cadmium titanium nitride (Cd2Ti4N3) (#187), face: (1 0 6) by DFT (r2SCAN) → area fraction of {106} facets in the Wulff shape 0.0 %